{"formula": "Mg5CdS6", "sg": "P31m", "case": "(11-20) slab", "xc": "r2SCAN meta-GGA", "surface energy per unit area [J m⁻²]": 0.60}
{"formula": "Sc2O2S", "sg": "P63/mmc", "case": "(21-30) surface", "xc": "r2SCAN+rVV10", "surface energy per unit area [J m⁻²]": 1.35}
{"formula": "MgRu2P", "sg": "Cmcm", "case": "(021) slab", "xc": "r2SCAN meta-GGA", "surface energy per unit area [J m⁻²]": 1.80}
{"formula": "Ca2Y2Al4O11", "sg": "Cm", "case": "(20-1) surface", "xc": "r2SCAN meta-GGA", "surface energy per unit area [J m⁻²]": 1.29}
{"formula": "BaTe2O6", "sg": "Cmcm", "case": "(010) surface", "xc": "r2SCAN meta-GGA", "surface energy per unit area [J m⁻²]": 0.70}
{"formula": "alpha-germanium", "case": "(211) slab", "xc": "r2SCAN meta-GGA", "surface energy per unit area [J m⁻²]": 1.25, "experiment": "Ge (Fd-3m): surface energy 1.06 J/m² ({111} implied)"}
{"formula": "ThGeS", "sg": "I4/mmm", "case": "(001) slab", "xc": "r2SCAN meta-GGA", "surface energy per unit area [J m⁻²]": 0.57}
{"formula": "tricalcium uranate", "sg": "R-3", "case": "(21-34) slab", "xc": "r2SCAN+rVV10", "surface energy per unit area [J m⁻²]": 1.22}
{"formula": "PbPr2Se4", "sg": "I-42d", "case": "(100) slab", "xc": "r2SCAN meta-GGA", "surface energy per unit area [J m⁻²]": 0.45}
{"formula": "Sc3GeSe2", "sg": "Immm", "case": "(103) slab", "xc": "r2SCAN meta-GGA", "surface energy per unit area [J m⁻²]": 0.68}
{"formula": "Cu2InGaS4", "sg": "I-4", "case": "(112) slab", "xc": "r2SCAN meta-GGA", "remark": "may be polar", "surface energy per unit area [J m⁻²]": 0.68}
{"formula": "GdNi3", "sg": "R-3m", "case": "(10-11) surface", "xc": "r2SCAN meta-GGA", "surface energy per unit area [J m⁻²]": 1.78}
{"formula": "TiNb3O6", "sg": "R-3", "case": "(3-1-21) surface", "xc": "r2SCAN+U", "surface energy per unit area [J m⁻²]": 1.15}
{"formula": "ThFe4Co", "sg": "P-6m2", "case": "(11-20) slab", "xc": "r2SCAN meta-GGA", "surface energy per unit area [J m⁻²]": 1.95}
{"formula": "Ba2La2MgZr3O12", "sg": "P1", "case": "(11-2) slab", "xc": "r2SCAN meta-GGA", "surface energy per unit area [J m⁻²]": 1.23}
{"formula": "VPtAl", "sg": "P63/mmc", "case": "(11-20) surface", "xc": "r2SCAN meta-GGA", "surface energy per unit area [J m⁻²]": 1.92}